DFT results

Q: What does transition-state theory on HSE06-D3(BJ)//r2SCAN+rVV10 give for the reaction O-H* + AsH3 → O-AsH2* + H2 on dried amorphous SiO2, with strained, exposed Si and 1.4 free OH per nm² (1.45 nm² cell, gas at 10 Pa) (remark: r2SCAN+rVV10 missed its lab check on sticking probabilities; one patch of a glass that a learned potential made; the slab has a lower form; with estimated vibrations)?
A: The log10(r_net / s⁻¹) per site at 150 °C, competing reactions neglected is -24.9, the log10(r_net / s⁻¹) per site at 250 °C, competing reactions neglected is -19.9, the log10(r_net / s⁻¹) per site at 350 °C, competing reactions neglected is -16.4 and the log10(r_net / s⁻¹) per site at 450 °C, competing reactions neglected is -13.9.